DFT results

When Mo₅V₂S₁₃ (R3) is calculated with LDA, the volume is 16.3 A^3/atom. We ran VASP (PBEsol, Makov-Payne) on a single Ta dopant in HfO₂ at a relative chemical potential Δμ(O) of −1 eV and found that its energy depth of the first captured electron is 0.495 eV, its photoionization energy of the first trapped electron is 1.08 eV and its BE is 0.000 eV. When half-Heusler SnPtTi is calculated with r²SCAN+rVV10, the net spin moment is 0.00 μB per atom. When Ag/Pd(100) (T = 425 K, F = 100 ML/s) is calculated with VASP (PBE), the step-descent barrier is 0.469 eV, the log₁₀ of the island density N in cm⁻² is 12.63, the relative exposed seed area (1 ML deposited) is 13.7 % and the fraction of atoms exchanged into the seed layer is 0.0 %. When a Si layer (8 µm, 3×10^14 cm^-3 doping) with S–Ge defect pairs is calculated with VASP (PBE, one k-point), the first trap level above Ev is 0.369 eV, the last level's depth below the conduction band minimum is 0.447 eV and the log₁₀ of the current density under dark conditions is -16.4 A/cm². We ran VASP (LDA) on the annealed (1250 °C/0.001 s) Si stack of 45 nm at 4×10²⁰ P/cm³ over 1×10¹⁸ In/cm³ and found that its drive-in length is 4.88 nm, its Rs is 110 Ω/sq, its junction abruptness is 0.723 nm/decade and its electrically active impurity concentration at the surface is 35.4 10¹⁹ cm⁻³. When Ge: the Ge(001) surface with 3 P and 3 H added, structure aaebde is calculated with our DFT code (PBEsol), the E − E_start is -0.10 eV. We ran r2SCAN on Rh₂MgTe₄ (C2/m) and found that its volume is 24.5 A^3/atom.